Compound	System	Functional	Remark	Result
bare Si(100), with buckled dimers (p(2×2))	surface Si atom (bonded to 3 Si, and to Ta of the adsorbate; 0.2 Å below the adsorbate-free surface's top heavy atom) beside reacted Ta(NtBu)(NEt2)3 (split into C12H29N3Ta (on Si) and C4H10N (on Si)), coverage 0.42 per nm²	r2SCAN+rVV10	other products may be lower	shortest Si–Si bond 2.36 Å; largest bonded Si–Si distance 2.51 Å; silicon–tantalum bond distance to the adsorbate 2.53 Å
Cl:Si0.5Ge0.5(100)-(2×1) with both atoms of every dimer singly Cl-terminated	surface Si atom (bonded to 2 Si and Ge, and to O of the adsorbate; 3.5 Å below the adsorbate-free surface's top heavy atom) beside reacted H2O2 (split into 2 × OH (on Si)), at a coverage of 0.82/nm²	r2SCAN+rVV10	one random arrangement of the alloy; other products may be lower	shortest Si–Si bond 2.34 Å; largest bonded Si–Si distance 2.36 Å; Si–Ge bond length 2.38 Å; silicon–oxygen bond distance to the adsorbate 1.70 Å